Calculated properties

At the r²SCAN+rVV10 level, VCoCu [Imm2] shows a mean atomic volume of 11.3 Å³/atom.

According to r2SCAN, zinc on the aluminum site (Zn_Al) in Co-Ag-Al compound CoAgAl2 [P4/mmm] (1/16 substitution) has a substitutional energy of 0.61 eV.

At the r2SCAN level, zinc on the lithium site (Zn_Li) in RbLi2H3 (rubidium lithium hydride) [P-3m1] (1/8 substitution) (remark: doubtful) shows a lattice parameter along the a axis of 3.462 Å, a length of lattice vector c of 8.232 Å, an average bond length at the dopant site (6 nearest neighbors) of 2.203 Å and an atomic volume change ΔΩ/Ω0 of 7.025 %.

At the PBE level, the (11-20) surface of Mo3CrN4 (molybdenum chromium nitride) [P-6m2] (5.6 Å thick) (remark: doubtful) shows a mean nearest-neighbour distance of 2.023 Å, a z_max − z_min of the slab's atomic positions of 4.160 Å and a closest atom–atom distance of 1.927 Å.